DFT results

Calculations on TaNbAsP in Cm (+1.5% uniaxial strain along [010], other dimensions held) with DFT-PBEsol yield a mean nearest-neighbour distance of 2.548 angstrom, a minimum first-shell distance around Ta of 2.508 angstrom and a first-shell Ta bond distance (max.) of 2.635 angstrom.

Calculations on Al3Cu in C2/m (ε = +2.4% along [100], all other strain components zero) with DFT-PBEsol yield a mean nearest-neighbour distance of 2.676 angstrom, a minimum first-shell distance around Cu of 2.659 angstrom and a first-shell Cu bond distance (max.) of 2.868 angstrom.

Calculations on In2Ni3 in R-3m (sheared by +2.4% between the [11-20] and [1-100] axes) with DFT-PBE yield a mean nearest-neighbour distance of 2.597 angstrom, a minimum first-shell distance around In of 2.621 angstrom and a first-shell In bond distance (max.) of 2.730 angstrom.

Calculations on 8H-zinc sulfide in P6_3mc (ε = +1.5% along [0001], all other strain components zero) with DFT-PBE yield a mean nearest-neighbour distance of 2.365 angstrom, a minimum first-shell distance around S of 2.364 angstrom and a first-shell S bond distance (max.) of 2.380 angstrom.

With DFT-PBE, we obtain for Pt2GeSi in Pmc21 (+2% biaxial strain in the (001) plane, other dimensions held) a mean nearest-neighbour distance of 2.463 angstrom, a minimum first-shell distance around Pt of 2.411 angstrom and a first-shell Pt bond distance (max.) of 3.058 angstrom.

With PBE+D3(BJ), we obtain for GaIn3Se3S in P3m1 (+3% biaxial strain parallel to (0001), zero out-of-plane strain) a mean nearest-neighbour distance of 2.618 angstrom, a minimum first-shell distance around In of 2.576 angstrom and a first-shell In bond distance (max.) of 2.806 angstrom.

With DFT-PBE, we obtain for SnSi7 in R3m (+2% biaxial strain parallel to (0001), zero out-of-plane strain) a mean nearest-neighbour distance of 2.408 angstrom, a minimum first-shell distance around Si of 2.367 angstrom and a first-shell Si bond distance (max.) of 2.637 angstrom.

With DFT-PBE, we obtain for an isolated sheet of molybdenum diselenide a mean nearest-neighbour distance of 2.541 angstrom, a z_max − z_min of the atomic positions of 3.339 angstrom, a cell length a of 3.317 angstrom and a mean Se-site bond distance (CN = 3) of 2.541 angstrom.

Calculations on Zn2Mg2SSe3 in P3m1 (+1% biaxial strain parallel to (0001), zero out-of-plane strain) with DFT-PBEsol yield a mean nearest-neighbour distance of 2.452 angstrom, a minimum first-shell distance around Zn of 2.333 angstrom and a first-shell Zn bond distance (max.) of 2.484 angstrom.

With DFT (LDA), we obtain for GaAl2P3 in P3m1 (on the lattice of InAl2P3) a mean nearest-neighbour distance of 2.407 angstrom and a mean Ga-site bond distance (CN = 4) of 2.407 angstrom.

Calculations on TiSnBa2O6 in Fm-3m (ε = -3% along [110], all other strain components zero) with DFT-PBEsol yield a mean nearest-neighbour distance of 2.131 angstrom, a minimum first-shell distance around Sn of 2.051 angstrom and a first-shell Sn bond distance (max.) of 2.080 angstrom.

With DFT-PBE, we obtain for NbZrN2 in P4/mmm (+3.6% biaxial strain parallel to (001), zero out-of-plane strain) a mean nearest-neighbour distance of 2.254 angstrom, a minimum first-shell distance around N of 2.254 angstrom and a first-shell N bond distance (max.) of 2.335 angstrom.